{"formula": "cadmium copper silicide (CdCu6Si)", "sg": "P-6m2, no. 187", "xc": "HSE06 hybrid DFT", "theoretical band gap [eV]": 0.00}
{"formula": "α-V2O5", "sg": "Pmmn, no. 59", "observed": "band gap 2.3 eV", "xc": "DFT (PBEsol)", "theoretical band gap [eV]": 1.82}